rhombohedral Th2PPo (R-3m) | GGA-PBEsol | 300 K nanowire resistivity for a square cross section 8 nm on a side: 30.3 micro-ohm cm
orthorhombic Hg2K (Imma) | GGA-PBEsol | 300 K nanowire resistivity for a square cross section 8 nm on a side: 58.2 micro-ohm cm
rhombohedral AlPdO2 (R-3m) | GGA-PBEsol | 300 K nanowire resistivity for a square cross section 8 nm on a side: 10.8 micro-ohm cm
cubic nickel beryllide (Pm-3m) | GGA-PBEsol | 300 K nanowire resistivity for a square cross section 8 nm on a side: 18.7 micro-ohm cm
rhombohedral BiPbPd3S2 (R-3m) | GGA-PBEsol | 300 K nanowire resistivity for a square cross section 8 nm on a side: 49.8 micro-ohm cm
fluorite-type In2Pt | GGA-PBEsol | 300 K nanowire resistivity for a square cross section 8 nm on a side: 16.9 micro-ohm cm
tetragonal Ti2SiAs3 (P-4m2) | GGA-PBEsol | 300 K nanowire resistivity for a square cross section 8 nm on a side: 42.3 micro-ohm cm
hexagonal Pd5La (P6/mmm) | GGA-PBEsol | 300 K nanowire resistivity for a square cross section 8 nm on a side: 42.1 micro-ohm cm
trigonal strontium monohydride (P-3m1) | GGA-PBEsol | 300 K nanowire resistivity for a square cross section 8 nm on a side: 78.0 micro-ohm cm
shandite-type Tl2Pd3S2 | GGA-PBEsol | 300 K nanowire resistivity for a square cross section 8 nm on a side: 85.8 micro-ohm cm
tetragonal NiYbPF (P4/nmm) | GGA-PBEsol | 300 K nanowire resistivity for a square cross section 8 nm on a side: 29.0 micro-ohm cm
hexagonal CuZr6Te2 (P-62m) | GGA-PBEsol | 300 K nanowire resistivity for a square cross section 8 nm on a side: 34.1 micro-ohm cm